crystal, symmetry, theory, result
Pd8AgTe2, C2/m, r2SCAN meta-GGA, interband part of Im ε(ω) at a photon energy of 3 eV 11; interband part of Im ε(ω) at a photon energy of 5 eV 4.9
Co2Te3Se, C2/m, r²SCAN+rVV10, interband part of Im ε(ω) at a photon energy of 3 eV 9.0; interband part of Im ε(ω) at a photon energy of 5 eV 6.2
Sr3Ca2Ag4, C2/m, r2SCAN meta-GGA, interband part of Im ε(ω) at a photon energy of 3 eV 2.6; interband part of Im ε(ω) at a photon energy of 5 eV 2.7
tricopper antimonide, P63/mmc, r2SCAN meta-GGA, interband part of Im ε(ω) at a photon energy of 3 eV 12; interband part of Im ε(ω) at a photon energy of 5 eV 7.8
Hf3Mo3As2P, P-62m, r2SCAN meta-GGA, interband part of Im ε(ω) at a photon energy of 0.5 eV 31; interband part of Im ε(ω) at a photon energy of 0.75 eV 24; interband part of Im ε(ω) at a photon energy of 1 eV 22; interband part of Im ε(ω) at a photon energy of 1.25 eV 14; interband part of Im ε(ω) at a photon energy of 1.5 eV 14; interband part of Im ε(ω) at a photon energy of 2 eV 20
Ba2Ga5Ge, Cmcm, r2SCAN meta-GGA, interband part of Im ε(ω) at a photon energy of 0.5 eV 38; interband part of Im ε(ω) at a photon energy of 0.75 eV 24; interband part of Im ε(ω) at a photon energy of 1 eV 23; interband part of Im ε(ω) at a photon energy of 1.25 eV 28; interband part of Im ε(ω) at a photon energy of 1.5 eV 28; interband part of Im ε(ω) at a photon energy of 2 eV 22
LaMoB3, P21/m, r2SCAN meta-GGA, interband part of Im ε(ω) at a photon energy of 0.5 eV 77; interband part of Im ε(ω) at a photon energy of 0.75 eV 63; interband part of Im ε(ω) at a photon energy of 1 eV 43; interband part of Im ε(ω) at a photon energy of 1.25 eV 37; interband part of Im ε(ω) at a photon energy of 1.5 eV 26; interband part of Im ε(ω) at a photon energy of 2 eV 18
Ba2RuRhSi2, P-4m2, r²SCAN+rVV10, interband part of Im ε(ω) at a photon energy of 0.5 eV 12; interband part of Im ε(ω) at a photon energy of 0.75 eV 19; interband part of Im ε(ω) at a photon energy of 1 eV 19; interband part of Im ε(ω) at a photon energy of 1.25 eV 19; interband part of Im ε(ω) at a photon energy of 1.5 eV 15; interband part of Im ε(ω) at a photon energy of 2 eV 7.1
Co2ZnAl, P4/mmm, r2SCAN meta-GGA, interband part of Im ε(ω) at a photon energy of 0.5 eV 21; interband part of Im ε(ω) at a photon energy of 0.75 eV 20; interband part of Im ε(ω) at a photon energy of 1 eV 19; interband part of Im ε(ω) at a photon energy of 1.25 eV 21; interband part of Im ε(ω) at a photon energy of 1.5 eV 24; interband part of Im ε(ω) at a photon energy of 2 eV 15
Th3Ni3Sn4, I-43d, r2SCAN meta-GGA, interband part of Im ε(ω) at a photon energy of 3 eV 16; interband part of Im ε(ω) at a photon energy of 5 eV 9.6
Sc2Au4Zn5, Fmmm, r2SCAN meta-GGA, interband part of Im ε(ω) at a photon energy of 0.5 eV 79; interband part of Im ε(ω) at a photon energy of 0.75 eV 79; interband part of Im ε(ω) at a photon energy of 1 eV 46; interband part of Im ε(ω) at a photon energy of 1.25 eV 37; interband part of Im ε(ω) at a photon energy of 1.5 eV 26; interband part of Im ε(ω) at a photon energy of 2 eV 20
Sc2Ru5InSi2, P4/mbm, r2SCAN meta-GGA, interband part of Im ε(ω) at a photon energy of 3 eV 18; interband part of Im ε(ω) at a photon energy of 5 eV 8.8
SrNi2Cu3, Cmcm, r2SCAN meta-GGA, interband part of Im ε(ω) at a photon energy of 0.5 eV 73; interband part of Im ε(ω) at a photon energy of 0.75 eV 40; interband part of Im ε(ω) at a photon energy of 1 eV 30; interband part of Im ε(ω) at a photon energy of 1.25 eV 27; interband part of Im ε(ω) at a photon energy of 1.5 eV 23; interband part of Im ε(ω) at a photon energy of 2 eV 16
La2Au3Al6, P-62m, r2SCAN meta-GGA, interband part of Im ε(ω) at a photon energy of 0.5 eV 69; interband part of Im ε(ω) at a photon energy of 0.75 eV 42; interband part of Im ε(ω) at a photon energy of 1 eV 31; interband part of Im ε(ω) at a photon energy of 1.25 eV 24; interband part of Im ε(ω) at a photon energy of 1.5 eV 21; interband part of Im ε(ω) at a photon energy of 2 eV 17
VCuSb, P4/nmm, r2SCAN meta-GGA, interband part of Im ε(ω) at a photon energy of 3 eV 18; interband part of Im ε(ω) at a photon energy of 5 eV 13
AgRh2Se4, Fd-3m, r2SCAN meta-GGA, interband part of Im ε(ω) at a photon energy of 0.5 eV 30; interband part of Im ε(ω) at a photon energy of 0.75 eV 12; interband part of Im ε(ω) at a photon energy of 1 eV 5.8; interband part of Im ε(ω) at a photon energy of 1.25 eV 8.3; interband part of Im ε(ω) at a photon energy of 1.5 eV 15; interband part of Im ε(ω) at a photon energy of 2 eV 12
LaZn2Ga4, Cmmm, r2SCAN meta-GGA, interband part of Im ε(ω) at a photon energy of 0.5 eV 108; interband part of Im ε(ω) at a photon energy of 0.75 eV 76; interband part of Im ε(ω) at a photon energy of 1 eV 52; interband part of Im ε(ω) at a photon energy of 1.25 eV 42; interband part of Im ε(ω) at a photon energy of 1.5 eV 37; interband part of Im ε(ω) at a photon energy of 2 eV 21
Ba3Pd2Sn7, Cmmm, r2SCAN meta-GGA, interband part of Im ε(ω) at a photon energy of 3 eV 12; interband part of Im ε(ω) at a photon energy of 5 eV 5.4
PtCu15Zn4, P4/mmm, r2SCAN meta-GGA, interband part of Im ε(ω) at a photon energy of 0.5 eV 108; interband part of Im ε(ω) at a photon energy of 0.75 eV 36; interband part of Im ε(ω) at a photon energy of 1 eV 16; interband part of Im ε(ω) at a photon energy of 1.25 eV 10; interband part of Im ε(ω) at a photon energy of 1.5 eV 7.9; interband part of Im ε(ω) at a photon energy of 2 eV 7.2
Mg6Rh5Ag, Cmmm, r2SCAN meta-GGA, interband part of Im ε(ω) at a photon energy of 0.5 eV 58; interband part of Im ε(ω) at a photon energy of 0.75 eV 32; interband part of Im ε(ω) at a photon energy of 1 eV 22; interband part of Im ε(ω) at a photon energy of 1.25 eV 20; interband part of Im ε(ω) at a photon energy of 1.5 eV 20; interband part of Im ε(ω) at a photon energy of 2 eV 16
Sc2RhIrAl4, Amm2, r2SCAN meta-GGA, interband part of Im ε(ω) at a photon energy of 0.5 eV 50; interband part of Im ε(ω) at a photon energy of 0.75 eV 42; interband part of Im ε(ω) at a photon energy of 1 eV 31; interband part of Im ε(ω) at a photon energy of 1.25 eV 28; interband part of Im ε(ω) at a photon energy of 1.5 eV 24; interband part of Im ε(ω) at a photon energy of 2 eV 15
BaMg4Zn4, P42/nmc, r2SCAN meta-GGA, interband part of Im ε(ω) at a photon energy of 0.5 eV 97; interband part of Im ε(ω) at a photon energy of 0.75 eV 57; interband part of Im ε(ω) at a photon energy of 1 eV 42; interband part of Im ε(ω) at a photon energy of 1.25 eV 32; interband part of Im ε(ω) at a photon energy of 1.5 eV 25; interband part of Im ε(ω) at a photon energy of 2 eV 19
Ta2NiSi2, C2/m, r2SCAN meta-GGA, interband part of Im ε(ω) at a photon energy of 0.5 eV 65; interband part of Im ε(ω) at a photon energy of 0.75 eV 46; interband part of Im ε(ω) at a photon energy of 1 eV 38; interband part of Im ε(ω) at a photon energy of 1.25 eV 31; interband part of Im ε(ω) at a photon energy of 1.5 eV 25; interband part of Im ε(ω) at a photon energy of 2 eV 19
Sc8CAs3S3, R-3m, r2SCAN meta-GGA, interband part of Im ε(ω) at a photon energy of 0.5 eV 27; interband part of Im ε(ω) at a photon energy of 0.75 eV 11; interband part of Im ε(ω) at a photon energy of 1 eV 8.7; interband part of Im ε(ω) at a photon energy of 1.25 eV 7.0; interband part of Im ε(ω) at a photon energy of 1.5 eV 5.9; interband part of Im ε(ω) at a photon energy of 2 eV 5.4